Calculated properties

9R Cu
functional: hybrid DFT (HSE06)
computed energy gap: 0.00 eV
experiment: Cu (Fm-3m): band gap = 0 eV (a metal, no gap)

Ge2Sb4SeTe7 [Pm], +1.12% shear, axes [010] and [001]
functional: hybrid DFT (HSE06)
computed energy gap: 0.38 eV